Computed values

[LDA] GaInTe (P3m1), +1% [0001] uniaxial strain: DOS within ~0.2 eV of E_F = 0.328 states/eV per atom, mean carrier speed at the Fermi energy = 8.074 10⁵ m/s, strain energy per atom = 0.189 meV atom⁻¹, uniaxial stress (tension positive) = 0.288 GPa
[r²SCAN] ReW₂Ta₂ (I4mm): DOS within ~0.2 eV of E_F = 0.331 states/eV per atom